DFT results

Crystal, Symmetry, Case, Functional, Result
LiCrS2, C2/m, -0.5% uniaxial strain along [001], MACE-MPA-0 (machine-learned potential), "energy relative to the unstrained cell 0.126 meV/atom; uniaxial stress, positive in tension -0.505 GPa"
cubic CsO₄Cl, -, +1.6% (001) biaxial strain, PW91, "energy relative to the unstrained cell 0.856 meV/atom; mean in-plane stress, positive in tension 0.391 GPa"
Li₆SbBi, No. 166, +0.5% (0001) biaxial strain, PET-OMAD-S+D3(BJ) (machine-learned potential), "energy relative to the unstrained cell 0.280 meV/atom; mean in-plane stress, positive in tension 0.513 GPa"
HoB2, P6/mmm, -1% biaxial strain in the (0001) plane, MACE-MPA-0 (machine-learned potential), "energy relative to the unstrained cell 3.069 meV/atom; mean in-plane stress, positive in tension -4.264 GPa"
Sr₃P₄, No. 43, "+4.5% [001] uniaxial strain, lateral dimensions fixed", PET-OMAD-S (machine-learned potential), "energy relative to the unstrained cell 12.20 meV/atom; uniaxial stress, positive in tension 3.175 GPa"
MgPbO₂, -, "2D sheet, both in-plane lattice constants changed by +3%", RPBE, "energy relative to the unstrained cell 17.51 meV/atom; mean in-plane stress, positive in tension 2.203 N/m"
Ga3AlAs3Sb, Cm, +1.8% shear strain between [010] and [100], GFN1-xTB (tight binding), energy relative to the unstrained cell 0.508 meV/atom; shear stress 0.369 GPa
InGa₂As₂Sb, No. 156, "+2.4% [1-100] uniaxial strain, lateral dimensions fixed", PBE+D3(BJ), "energy relative to the unstrained cell 4.435 meV/atom; uniaxial stress, positive in tension 2.075 GPa"
InBP₂, No. 156, uniaxial strain ∥ [0001]: +2%, MACE-MPA-0 (machine-learned potential), "energy relative to the unstrained cell 2.084 meV/atom; uniaxial stress, positive in tension 1.693 GPa"
In₂GeSiO₇, No. 8, +1.2% (001) biaxial strain, SevenNet-l3i5 (machine-learned potential), "energy relative to the unstrained cell 1.812 meV/atom; mean in-plane stress, positive in tension 1.881 GPa"
cubic K2SiF6, Fm-3m, +0.8% uniaxial strain along [001], PBE, "energy relative to the unstrained cell -0.007 meV/atom; uniaxial stress, positive in tension 0.189 GPa"
beryllium bromide, No. 72, "-3.6% [001] uniaxial strain, lateral dimensions fixed", PBE+D3(BJ), "energy relative to the unstrained cell 5.704 meV/atom; uniaxial stress, positive in tension -1.830 GPa"